DFT results

- AlRu$_2$Nb in P4/mmm, no. 123, strained +6.75% in shear between [110] and [001]: LDA mean nearest-neighbor separation 2.543 Å, smallest first-neighbour distance of aluminum 2.532 Å, largest Al–ligand distance in the first coordination shell 2.696 Å